{"compound": "Sc3Se", "space_group": "Cmcm", "system": "(001) surface, 8.5 Å film", "method": "r2SCAN meta-GGA", "theoretical bandgap [eV]": 0.00}
{"compound": "Ag1 As3 La2 Rh4", "space_group": "#115", "method": "SCAN+rVV10", "D(E) averaged from about 0.4 eV below to about 0.4 eV above E_F [states/eV per atom]": 0.496}
{"compound": "Ge1 Si1 Ti1", "space_group": "#13", "system": "(001) surface, 6.3 Å thick", "method": "DFT (PBEsol)", "electron work function [eV]": 4.66}
{"compound": "La3 Pd2 Sn4", "space_group": "#12", "system": "(010) surface, 7.0 Å thick", "method": "DFT (PBEsol)", "electron work function [eV]": 3.74}